Computed values

crystal & symmetry & case & functional & remark & result \\
\hline
In2AlGaO6 & Imm2, orthorhombic & - & MACE-MPA-0 (machine-learned potential) & without LO-TO splitting & highest zone-center phonon frequency 730 cm-1 \\
SnWS4 & Cm & - & r2SCAN+rVV10 & - & density of states within about 0.2 eV of the Fermi level 0.285 states/eV per atom \\
Mo2Ru & Fm-3m, cubic & - & DFT (LDA) & - & density of states within about 0.2 eV of the Fermi level 1.142 states/eV per atom; mean Fermi velocity 4.146 10⁵ m/s \\
FePd6Au & P4/mmm & +1.5% biaxial strain in the (110) plane, other dimensions held & DFT-PBE & - & net magnetic moment 0.6 μB/atom \\
InGa2AlO6 & Cm, monoclinic & - & DFT-r2SCAN & - & calculated band gap 2.9 eV \\
MgCdSTe & P3m1, trigonal & (0001) biaxial strain, ε = +1% & PET-OMAD-S (machine-learned potential) & - & lowest optical phonon at the zone centre (negative if imaginary) 39.67 cm⁻¹ \\
Ga2AlN3 & P3m1, trigonal & (10-10) biaxial strain, ε = -0.8% & DFT-PBEsol & - & energy relative to the unstrained cell 1.827 meV/atom; mean in-plane stress, positive in tension -3.193 GPa \\
ordered CsCl0.5Br0.5 & C2/m, monoclinic & (001) biaxial strain, ε = +0.8% & DFT-PBE & - & mean electron effective mass 0.41 m_e \\